ωB97M-V//PBE0-D3(BJ) run on gas-phase reaction SiMe(NMe2)3 + HF → SiMeF(NMe2)2 + HNMe2 (remark: not checked against measurements; the barrier from the reactants' complex may be much higher) finished: Δ‡H (one step, 298 K, from separated reactants) = 16.2 kJ/mol, apparent Gibbs free energy barrier of the single step at 298 K and 1 bar, relative to infinitely separated reactants = 65 kJ/mol, apparent Gibbs free energy barrier of the single step at 500 K and 1 bar, relative to infinitely separated reactants = 97 kJ/mol, apparent Gibbs free energy barrier of the single step at 700 K and 1 bar, relative to infinitely separated reactants = 130 kJ/mol
rev-vdW-DF2 run on the reaction Rh(cod)(Cp)* → Rh(cod)* + (Cp)* on Rh(111), cod: 1,5-cyclooctadiene (remark: this method missed its lab check; the path may rise further; only an estimate, as no saddle converged) finished: transition-state energy relative to the adsorbed reactant = 0.47 eV, transition-state level on the energy profile, with the gas-phase reactant as zero = -1.07 eV
r2SCAN-D4//ωB97X-D3(BJ) run on product complex of the gas-phase reaction Ru(C2H5)Cp(CO)2 + Si(O)(OSiH3)3 → Ru(CH3CH)Cp(CO)2 + Si(OH)(OSiH3)3, doublet; second reactant: a molecular model of a non-bridging oxygen, which is an Si-O radical; surface modeled: silica (remark: not checked against measurements) finished: H − H(separated reactants) at 298 K = -158.0 kJ/mol
DD-PBE0 on HSE06 geometries run on alpha-Al2O3, O_i defect, charge -1, spin 1/2, about C2 symmetry, nucleus: Al with 6 O at 1.86 to 2.03 Å, 2.48 Å from the atom with the most spin, mean of 2 alike (remark: this charge is never the stable one) finished: ²⁷Al quadrupolar coupling constant = 5.58 MHz, atomic spin population (Voronoi partitioning) = 0.001 electrons